First-principles data

## Mn7Ni [Pmmm, #47], +4.5% biaxial strain in the (001) plane
PBEsol results
remark: doubtful
longest Ni–neighbour distance in the first coordination sphere: 2.583 Å
(001) out-of-plane strain: -4.060 %

## Co4AgRu5 [P4/mmm, #123]
PBEsol results
polycrystalline transverse sound velocity: 3.397 km s⁻¹
θ_D from the mean sound velocity: 487.2 K

## Ba3Cu4Sb4 [C2/m, #12]
r2SCAN results
a: 26.89 Å
cell parameter along the b axis: 4.610 Å
unit-cell parameter c: 4.835 Å
crystallographic density D_x: 6.493 g cm⁻³
average nearest-neighbor distance ⟨d_NN⟩: 2.834 Å
angle between the a and c axes of the conventional cell: 100.3 deg

## Zn2PtSn [Cmc21, #36]
r2SCAN results
ΔH_f: -0.30 eV/atom

## K2AgAuSe2 [P-6m2, #187]
HSE06 results
atomic volume: 27.9 Å^3/atom

## Ba2LaTaO6 [P21/c]
HSE06 results
a: 6.135 Å
cell parameter along the b axis: 6.092 Å
unit-cell parameter c: 10.52 Å
crystallographic density D_x: 7.131 g cm⁻³
average nearest-neighbor distance ⟨d_NN⟩: 2.177 Å
angle between the a and c axes of the conventional cell: 125.1 deg

## CuAlTe2 [I-42d], +1.6% uniaxial strain along [100], other dimensions held
PET-OMat-S (machine-learned potential) results
E_strain: 1.461 meV per atom
uniaxial stress (tension positive): 1.051 GPa

## HfTiSi [P4/nmm]
r2SCAN results
a: 3.759 Å
unit-cell parameter c: 7.260 Å
crystallographic density D_x: 8.239 g cm⁻³
average nearest-neighbor distance ⟨d_NN⟩: 2.692 Å

## Cu2FeGaSe4 [I-42m, #121]
MACE-MPA-0 (machine-learned potential) results
single-crystal elastic constant C44: 29.40 GPa
Poisson's ratio (Hill): 0.344
isotropic aggregate V_P: 4.130 km s⁻¹
polycrystalline transverse sound velocity: 2.015 km s⁻¹
θ_D from the mean sound velocity: 239.9 K

## ordered GaP0.6As0.4 [C2, #5]
PBEsol results
m_e*: 0.08 m0

## C4H15B11Br6Ge [P-1]
r2SCAN+rVV10 results
remark: doubtful
harmonic average of the effective mass of holes over crystal directions: 2.276 m0

## MoIr2 [P6/mmm]
r2SCAN results
ΔH_f: -0.08 eV/atom

## In4HgTe3 [P2/c]
OFR2 results
remark: doubtful: it includes the strain energy of another functional's geometry
ΔH_f: -0.27 eV/atom

## Cu2Ge3Se5 [R-3m, #166]
PET-MAD-S 1.6 (machine-learned potential) results
remark: without LO-TO splitting
top zone-centre optical mode: 210 1/cm

## TaNbW6 [Cmmm]
r2SCAN results
modulus of rigidity (Hill average): 125.2 GPa
aggregate Young's modulus Y (VRH): 327.7 GPa
Poisson's ratio (Hill): 0.309
isotropic aggregate V_P: 5.082 km s⁻¹
polycrystalline transverse sound velocity: 2.674 km s⁻¹
θ_D from the mean sound velocity: 350.9 K

## Sr2ZrPbO6 [R3, #146]
r2SCAN results
remark: doubtful
theoretical lowest direct band-gap energy E_dir: 3.067 eV

## pre-perovskite PbTiO3 [I4/m, #87], at 15 GPa
HSE06 results
theoretical E_g: 2.78 eV

## Zn4MnSe4Te [I-4, #82]
PBEsol0 results
net spin moment: 0.50 μB/atom

## Ba2Sc2O5 [P21/c]
HSE06 results
theoretical lowest direct band-gap energy E_dir: 4.780 eV
median photon energy of the optical transitions: 9.406 eV

## Mg2CdZnO4 [Cmmm]
SevenNet-0 (machine-learned potential) results
ΔH_f: -1.90 eV/atom

## InAl3SbAs3 [P1, #1]
HSE06 results
theoretical lowest direct band-gap energy E_dir: 1.530 eV

## Ca2N2Br [C2/c, #15]
HSE06 results
near-Fermi-level density of states (DOS, window half-width ≈ 0.2 eV): 0.128 states/eV per atom

## Ba2AlSnP [P21/m]
rSCAN results
theoretical lowest direct band-gap energy E_dir: 0.547 eV

## Rb2CuMnCl6 [P-3m1, #164]
r2SCAN results
a: 7.018 Å
unit-cell parameter c: 5.992 Å
crystallographic density D_x: 3.262 g cm⁻³
average nearest-neighbor distance ⟨d_NN⟩: 2.671 Å

## SrCaS2O8 [R-3]
PBEsol results
θ_D from the mean sound velocity: 394.0 K

## KCdCO3H [P-6m2, #187], on the lattice of KCdCO3F
LDA results
harmonic average of the effective mass of holes over crystal directions: 1.258 m0

## Na4SnPb3Br12 [I4/m]
r2SCAN results
ΔH_f: -1.30 eV/atom

## GaAlPAs [P3m1, #156], +1.5% biaxial strain in the (0001) plane
GW (G0W0@PBE) results
theoretical lowest direct band-gap energy E_dir: 1.517 eV

## SrCaIr2O6 [C2/m, #12]
optB88-vdW results
net spin moment: 0.02 μB/atom

## CdHg4Se2Te3 [C2/m, #12], at 1.5 GPa
r2SCAN results
atomic volume: 26.0 Å^3/atom

## LuInOSe2 [Aem2, #39], on the lattice of LaInOSe2
TM results
theoretical E_g: 1.00 eV

## H4SnNCl3 [R3, #146]
PBEsol+D3(BJ) results
remark: doubtful: it relaxed to a cell whose proportions differ from the given one's by over 8%
harmonic average of the effective mass of holes over crystal directions: 0.269 m0